First-principles data

At the transition-state theory on rev-vdW-DF2 on r2SCAN+rVV10 geometries level, one HCl molecule in densified a-SiO2 (remark: not checked against measurements; the glass is a bond-switching model; for the intact gas, which may also react with the glass; uncertain by an order of magnitude or more; a real film may be far more permeable; in some cells the top is approximate, as no saddle converged) shows a log10 of the permeability in mol/(m s Pa) (dilute gas, 25 °C, median over 5 cells) of -56.0, a log10 of the permeability in mol/(m s Pa) (dilute gas, 200 °C, median over 5 cells) of -41.2, a log10 of the permeability in mol/(m s Pa) (dilute gas, 400 °C, median over 5 cells) of -33.7 and a log10 of the permeability in mol/(m s Pa) (dilute gas, 900 °C, median over 5 cells) of -26.0.